First-principles data

Compound & Space group & Case & Functional & Remark & Result \\
\hline
monoclinic HfO2 & - & Tc on Hf's site, charge +3, atom: O with 1 Tc at 1.80 Å and 2 Hf at 2.27 to 2.32 Å, 1.8 Å from the defect & r2SCAN & - & Bader charge of O (ground state) -0.96 e; change in the Bader charge of O (from the perfect crystal) 0.33 e \\
alpha-Al$_2$O$_3$ & R-3c & complex of lanthanum replacing aluminum and gallium replacing aluminum (La$_\text{Al}$–Ga$_\text{Al}$), charge 0, atom: O with 2 Al at 1.84 to 1.94 Å, 1 Ga at 1.88 Å and 1 La at 2.46 Å, 1.9 Å from the defect & r2SCAN & - & Bader charge of O (ground state) -1.51 e; change in the Bader charge of O (from the perfect crystal) 0.17 e \\
fluorinated bixbyite Y2O3(111), with 3.1 bridging F per nm² & - & surface O atom (bonded to H and 3 Y; 0.5 Å below the adsorbate-free surface's top heavy atom) beside reacted EtSH (split into C2H5S (on Y) and H (on O)), coverage 0.52 per nm² & r²SCAN on r²SCAN+rVV10 geometries & other products may be lower & Bader charge of O (ground state) -1.42 e; Bader charge of O (with the core hole, counting its charge) -0.86 e \\
clean m-ZrO$_2$(-111) & - & surface O atom (bonded to 2 Zr, and to Si of the adsorbate; 0.1 Å above the adsorbate-free surface's top heavy atom) beside reacted SiMe3(OMe) (split into C3H9Si (on O) and CH3O (on Zr)), adsorption density 0.75 nm⁻² & r²SCAN on r²SCAN+rVV10 geometries & other products may be lower & Bader charge of O (ground state) -1.51 e; Bader charge of O (with the core hole, counting its charge) -0.89 e \\
α-cristobalite SiO2(101) with 4.9 single silanols per nm² & - & surface O atom (bonded to Si, and to La of the adsorbate; level with the adsorbate-free surface's top heavy atom) beside the adsorbed product of the step O-La(C5H5)2* + O3 → O-La(C5H5)(C5H5O3)* (earlier: LaCp3 binds at O-H and loses Cp as CpH), coverage 0.61 per nm² & r²SCAN on r²SCAN+rVV10 geometries & the product may have lower forms & Bader charge of O (ground state) -1.50 e; Bader charge of O (with the core hole, counting its charge) -0.85 e \\
ZrSiO$_4$ & I4$_1$/amd & complex of a hydrogen interstitial defect and aluminum replacing silicon (H$_\text{i}$–Al$_\text{Si}$), q = 0 & r2SCAN & - & Bader charge of O (one atom 0.9 Å from the defect's centre) -1.44 e; Bader charge of O (one atom 1.9 Å from the defect's centre) -1.43 e; Bader charge of O (one atom 2.1 Å from the defect's centre) -1.43 e; Bader charge of O (one atom 2.6 Å from the defect's centre, the lower in value of 2 sorts there) -1.50 e; Bader charge of O (one atom 2.6 Å from the defect's centre, the higher in value of 2 sorts there) -1.43 e; Bader charge of O (one atom 2.7 Å from the defect's centre) -1.49 e \\
amorphous SiO$_2$ film with TiN(001) top and bottom electrodes and 1.7 × 10¹⁴ cm⁻² of extra oxygen & - & O atom (bonded to 2 Si at 1.68 to 1.71 Å and 1 Ti at 2.54 Å; 2.3 Å from the defect's centre; 2.3 Å into the amorphous SiO2 from the electrode's outer plane) at an O vacancy (2.0 Å into the amorphous SiO2 from the electrode's outer plane) in a stack & r2SCAN & one small model of the interface & Bader charge of O (ground state) -1.68 e; gain of electrons on the atom with a core hole (in the bands within about 1 eV of the Fermi level) 0.00 \\
bare MgO(100) & - & O atom (bonded to C; O-C 1.15 Å) of intact adsorbed Mo(CO)6, coverage 0.71 per nm² & r²SCAN on r²SCAN+rVV10 geometries & a bond of the surface opens & Bader charge of O (ground state) -1.16 e; Bader charge of O (with the core hole, counting its charge) -0.69 e; adsorbate's gain of Bader electrons with the core hole (which overstates the charge transfer) 0.16 \\